monoclinic Al4S4SeTe [Cm] was studied in HSE12s, where its calculated electronic band gap equals 1.52 eV.

Within HSEsol, monoclinic CHf5N4 [C2/m] is found to have a calculated electronic band gap of 0.00 eV.

the (110) monoclinic MoNbW surface [C2/m] (film 7.8 angstroms in thickness) was studied in WC, where its calculated electronic band gap equals 0.00 eV.

Within HSE12s, the (101) tetragonal PdRhTi4 surface [P4/mmm] (film 11.6 angstroms in thickness) is found to have a calculated electronic band gap of 0.00 eV.

the (100) alpha-B3NdO6 surface (film 7.9 angstroms in thickness) was studied in DFT (PBEsol), where its calculated electronic band gap equals 0.56 eV.

tetragonal Ir4Mo5Rh [P4/mmm] was studied in HSE06 hybrid DFT, where its calculated electronic band gap equals 0.00 eV.

the (101) tetragonal AgNiPt4 surface [P4/mmm] (film 10.7 angstroms in thickness) was studied in HSE06 hybrid DFT, where its calculated electronic band gap equals 0.00 eV.

the (001) monoclinic PRuS surface [P2_1/c] (film 5.4 angstroms in thickness) was studied in HSE06 hybrid DFT, where its calculated electronic band gap equals 0.37 eV.